PBE0-D3(BJ)//ωB97X-D3(BJ) gives the gas-phase ion-pair formation e⁻ + n-C3F7I → CF3CFCF2I⁺ (rearranged) + F⁻ + e⁻ (parent molecule: heptafluoro-1-iodopropane) (remark: not checked against measurements) a thermochemical onset at 0 K of 9.82 eV.
r2SCAN-D4//ωB97X-D3(BJ) gives the gas-phase ion-pair formation e⁻ + allyl → CH2CHCH⁺ (rearranged) + H⁻ + e⁻ (parent molecule: allyl radical) (remark: not checked against measurements) a thermochemical onset at 0 K of 11.19 eV.
r2SCAN-D4//ωB97X-D3(BJ) gives the gas-phase dissociative ionization e⁻ + ZrF2Cl2 → ZrF2Cl⁺ + Cl + 2 e⁻ (remark: not checked against measurements) a thermochemical onset at 0 K of 12.90 eV.
ωB97M-V//ωB97X-D3(BJ) gives the HfCl₃(CO)⁺ + Cl + 2e⁻ channel in electron ionization of gaseous HfCl₄(CO) (remark: not checked against measurements) a thermochemical onset at 0 K of 11.84 eV.
B2GP-PLYP-D3(BJ)//ωB97X-D3(BJ) predicts that the gas-phase dissociative ionization e⁻ + AlF3(NHMe2) → AlF2(NHMe2) + F⁺ + 2 e⁻ (remark: not checked against measurements) has a thermochemical onset at 0 K of 24.53 eV.
PBE0-D3(BJ)//ωB97X-D3(BJ) gives the gas-phase dissociative ionization e⁻ + TiMeCl2 → TiMeCl + Cl⁺ + 2 e⁻ (remark: not checked against measurements) a thermochemical onset at 0 K of 17.73 eV.
ωB97M-V//ωB97X-D3(BJ) predicts that the gas-phase dissociative electron attachment e⁻ + Ag(Me-amd) → Ag + Me-amd⁻ (Me-amd: N,N'-dimethylacetamidinato) (remark: not checked against measurements) has a thermochemical onset at 0 K of 0.34 eV.
B2GP-PLYP-D3(BJ)//ωB97X-D3(BJ) predicts that the gas-phase dissociative ionization e⁻ + Ru(allyl)2 → Ru(allyl)⁺ + allyl + 2 e⁻ (remark: not checked against measurements; a ground state's spin is unsure) has a thermochemical onset at 0 K of 9.97 eV.